Calculated properties

Formula & Symmetry & System & Theory & Remark & Result \\
\hline
OH-terminated amorphous Al₂O₃ (7.2 OH nm⁻²) & - & reaction C4H4N* + H* → pyrrole at a full inhibitor layer of pyrrole (bound by pyrrole + OH* → C4H4N* + H2O; 2.7 per nm²), cell footprint 1.11 nm² & ωB97M-V//r2SCAN+rVV10 & r2SCAN+rVV10 missed its lab check on layers' densities and losses; one patch of a glass that a learned potential made; the slab has a lower form & Ea 0.71 eV; reaction energy with products adsorbed -0.10 eV; ΔEr (gaseous product desorbed) 0.55 eV; by-product desorption energy 0.64 eV \\
gas-phase reaction AlH2(EtCp) → AlH2(CH3) + cyclo[C(CH2)CHCHCHCH] & - & - & r2SCAN-D4//PBE0-D3(BJ) & the same calculation in ωB97M-V missed its lab check on main-group barriers; a bond opens before this saddle, over an unknown barrier & activation enthalpy of an individual reaction step at 298 K 178.6 kJ/mol \\
180°-twisted (antiparallel) PtS₂ bilayer whose stacking slides from AbC AcB to AbC BaC & - & stacking notation starts at the bottom, capitals mark anions & LDA & not checked against measurements & FK-model line energy of a shear stacking boundary 1.027 eV/nm; FK-model line energy of a tensile stacking boundary 1.709 eV/nm; tensile domain wall width (Frenkel-Kontorova model) 4.54 nm \\
α-quartz SiO₂ & No. 154 & carbon-for-oxygen substitution adjacent to a fluorine interstitial, in the q = +1 charge state & r²SCAN & such values missed their lab check; the frozen core may make Si's shifts 10 to 20% too large & initial-state Si 2p core-level binding-energy shift relative to the perfect crystal (single atom 2.2 Å from the defect center, lower value of the 2 inequivalent sites at that distance) 1.10 eV; initial-state ΔEB(Si 2p) w.r.t. perfect crystal (one atom at r = 2.2 Å from defect center, higher-valued of 2 site types at this r) 1.20 eV; initial-state Si 2p core-level shift ΔEB with respect to the perfect crystal for the atom at 3.3 Å from the defect centre 0.79 eV; initial-state Si 2p core-level shift ΔEB with respect to the perfect crystal for the atom at 3.6 Å from the defect centre 0.69 eV \\
amorphous In-Zn oxide (In:Zn = 1:1) & - & Zn atom (bonded to 5 O at 1.98 to 2.32 Å), defect-free, quenched sample 1 & r²SCAN & such values missed their lab check; a learned potential made the glass & ⁶⁷Zn C_Q 34.4 MHz; electric field gradient asymmetry parameter 0.47 \\
3-atom Cu cluster on Ru(0001), with a full layer of H in fcc hollows & - & putative global minimum, unreacted with the surface & PBEsol & the same calculation in r2SCAN+rVV10 missed its lab check & island binding energy per atom with respect to well-separated adatoms (> 0 if bound) 0.44 eV; per-atom energy with the bulk metal as zero 0.82 eV; cohesive energy per atom of the adsorbed cluster, including its bonding to the surface, vs. free atoms (positive = bound) 3.25 eV \\
S at the coincidence boundary between Cu (111) and hexagonal wurtzite AlN (000-1) terminated by N & - & one solute atom per 0.72 nm², with AlN strained -2.2% and -2.2% to fit a 13:9 surface-cell match at 13.9° rotation & PBEsol & not checked against measurements; an idealized interface, with no sites tried inside the AlN & segregation energy at the most stable site, relative to a substitutional site in bulk Cu (negative = favorable segregation) -0.73 eV \\
Li + Cl system (two neutral atoms in free space) & - & lowest state found, E(AB) − E(A) − E(B) & scalar-relativistic CCSD(T) & not checked against measurements & energy relative to the separated atoms at R = 0.4 Å 306.5 eV; energy relative to the separated atoms at R = 0.45 Å 224.1 eV; energy relative to the separated atoms at R = 0.5 Å 166.5 eV; energy relative to the separated atoms at R = 0.6 Å 97.08 eV; energy relative to the separated atoms at R = 0.7 Å 61.33 eV; energy relative to the separated atoms at R = 0.8 Å 41.68 eV \\
B3-type AlN with cation-site occupancies of 8.33% Mg and 8.33% Hf & - & no applied stress, one SQS realization with cell contents Al₄₀Mg₄Hf₄N₄₈ & r²SCAN & the same calculation in HSE06 missed its lab check & calculated bandgap energy (counting any defect levels) 2.65 eV \\
nickel (100) surface, bare before adsorption, with 1.0 × 10¹⁴ H atoms/cm² adsorbed & - & simulation cell with a 0.96 nm² cross-section parallel to the surface & r2SCAN+rVV10 & this method missed its lab check on level shifts & electron work function 5.05 eV; modification-induced work function change, ΔΦ 0.00 eV \\
aqueous oxidation of the Si-Si bond of SiH2(SiH3)-SiH3 (a cluster model of silicon) by H2O2 with H3O⁺ & - & 3 additional explicit water molecules, 1 M preassociated etchant, single-step oxidation & DLPNO-CCSD(T)/CBS//B3LYP-D4 plus ωB97M-V/SMD solvation & this method missed its lab check; the change with temperature is unreliable & per-bond log10 TST rate (rate in s⁻¹) for 1 M preassociated etchant at T = 80 °C -7.0 \\
3R-MoS2 & R3m & B on Mo's site & HSE06 & not checked against measurements & highest stable charge q 0.00 e; minimum stable charge state -2 e \\
bare (0001) surface of hexagonal La₂O₃ & - & reaction La* + AlCl3(g) → [1 Al in La's place]* + LaCl3(g) at a top La atom (originally bonded to 6 O), simulation cell with a 1.20 nm² cross-section parallel to the surface & rev-vdW-DF2//r2SCAN+rVV10 & not checked against measurements & conversion reaction energy 0.87 eV \\
diamond cubic Si & Fd-3m & As on Si's site next to B on Si's site, charge 0 & r²SCAN & such values missed their lab check; one k-point can split like atoms by about 0.3 eV; the frozen core may make Si's shifts 10 to 20% too large & mean initial-state Si 2p binding energy shift of 3 atoms at 2.6 Å from the defect centre, relative to the pristine crystal -0.04 eV; mean initial-state Si 2p binding energy shift of 3 atoms at 3.0 Å from the defect centre, relative to the pristine crystal 0.50 eV; mean initial-state Si 2p binding energy shift of 5 atoms at 3.9 Å from the defect centre, relative to the pristine crystal -0.05 eV; mean initial-state Si 2p binding energy shift of 3 atoms at 4.7 Å from the defect centre, relative to the pristine crystal -0.07 eV; mean initial-state Si 2p binding energy shift of 3 atoms at 5.0 Å from the defect centre, relative to the pristine crystal 0.11 eV; mean initial-state Si 2p binding energy shift of 2 atoms at 5.4 Å from the defect centre, relative to the pristine crystal -0.09 eV \\
thermal ALD of Rh on Rh(111) from Rh(Me-amd)(CO)2, then AlH3(N(CH3)3) & - & doses: 10 Pa for 2 s then 100 Pa for 10 s, with 5 s purges, Me-amd: N,N'-dimethylacetamidinate & a mean-field microkinetic model on r2SCAN+rVV10//rev-vdW-DF2 (worse than guessing on published processes) & this model missed its lab check; the model has no sink for the precursor's carbon, so any that stays limits growth; the slab's lower magnetic state isn't used; the cycles deposit an excess of the co-reactant's metal, with solid RhAl favoured; the co-reactant alone keeps depositing its own metal & net Rh deposition per ALD cycle at 300 °C 0.0064 atoms/nm² \\
an O vacancy near the interface of SiO2 on Si0.75Ge0.25(001) strained to Si & - & 5.7 Å into the amorphous SiO2 from interface 1, total charge 0, reaction: Si-Si + H2O → Si-OH + H-Si & r2SCAN + transition-state theory with a kT/h prefactor & one path at one site in one model; not checked against measurements & log10 of the ZPE-corrected forward rate constant in s⁻¹ at 125 °C -4.1; log10 of the ZPE-corrected forward rate constant in s⁻¹ at 400 °C 3.1; log10 of the backward rate constant in s⁻¹, including ZPE correction, at 125 °C -27.0; log10 of the backward rate constant in s⁻¹, including ZPE correction, at 400 °C -10.5 \\